formula & space group & functional & result \\
\hline
BiRuO3 & R3c & r2SCAN & ρ 9.796 g/cm^3; average nearest-neighbour interatomic distance 2.114 Å; lattice parameter along the a axis 5.748 Å; cell parameter along the c axis 12.73 Å; Ru-site bond length averaged over the 6 nearest neighbours 2.059 Å \\
B$_{2}$NP & P-6m2 & rev-vdW-DF2 & ρ 2.251 g/cm^3; average nearest-neighbour interatomic distance 1.686 Å; lattice parameter along the a axis 2.919 Å; cell parameter along the c axis 6.656 Å; P-site bond length averaged over the 3 nearest neighbours 1.686 Å \\